Computed values

derived from HSE06, and from the study of self-trapping (r2SCAN+rVV10, with the carrier's self-interaction removed), with any spin-orbit correction run on SbC2N2F5 in Cmcm finished: calculated band gap, with any spin-orbit shift, less the depth of the self-trapped hole's level = 3.05 eV
derived from HSE06, and from the study of self-trapping (r2SCAN+rVV10, with the carrier's self-interaction removed), with any spin-orbit correction run on K2SbAsF10 in P1 finished: calculated band gap, with any spin-orbit shift, less the depth of the self-trapped hole's level = 1.68 eV
derived from HSE06, and from the study of self-trapping (r2SCAN, with the carrier's self-interaction removed), with any spin-orbit correction run on Zn7Ge(SH)8Cl8 in P1 finished: calculated band gap, with any spin-orbit shift, less the depth of the self-trapped hole's level = 2.27 eV
derived from HSE06, and from the study of self-trapping (r2SCAN+rVV10, with the carrier's self-interaction removed), with any spin-orbit correction run on SnGeClF3 in P213 finished: calculated band gap, with any spin-orbit shift, less the depth of the self-trapped hole's level = 1.78 eV
derived from HSE06, and from the study of self-trapping (r2SCAN, with the carrier's self-interaction removed), with any spin-orbit correction run on K2TiO2(O2) in Pbcn finished: calculated band gap, with any spin-orbit shift, less the depth of the self-trapped hole's level = 2.08 eV
derived from HSE06, and from the study of self-trapping (r2SCAN, with the carrier's self-interaction removed), with any spin-orbit correction run on YTa3O9 in Pmc21 finished: calculated band gap, with any spin-orbit shift, less the depth of the self-trapped hole's level = 2.33 eV
derived from HSE06, and from the study of self-trapping (r2SCAN, with the carrier's self-interaction removed), with any spin-orbit correction run on Mg3Be4CdH16 in P-4 finished: calculated band gap, with any spin-orbit shift, less the depth of the self-trapped hole's level = 1.22 eV
derived from HSE06, and from the study of self-trapping (r2SCAN, with the carrier's self-interaction removed), with any spin-orbit correction run on Zn4GaAl5S12 in P1 finished: calculated band gap, with any spin-orbit shift, less the depth of the self-trapped hole's level = 1.70 eV
derived from HSE06, and from the study of self-trapping (r2SCAN+rVV10, with the carrier's self-interaction removed), with any spin-orbit correction run on LiMgZn12AlGeF32 in P1 finished: calculated band gap, with any spin-orbit shift, less the depth of the self-trapped hole's level = 1.57 eV
derived from HSE06, and from the study of self-trapping (r2SCAN, with the carrier's self-interaction removed), with any spin-orbit correction run on Mg5Zn11O(OH)15F15 in P1 finished: calculated band gap, with any spin-orbit shift, less the depth of the self-trapped hole's level = 1.16 eV
derived from HSE06, and from the study of self-trapping (r2SCAN+rVV10, with the carrier's self-interaction removed), with any spin-orbit correction run on Mg4S5Cl6 in P-1 finished: calculated band gap, with any spin-orbit shift, less the depth of the self-trapped hole's level = 2.43 eV
derived from HSE06, and from the study of self-trapping (r2SCAN+rVV10, with the carrier's self-interaction removed), with any spin-orbit correction run on K3HI2 in Pnma finished: calculated band gap, with any spin-orbit shift, less the depth of the self-trapped hole's level = 2.70 eV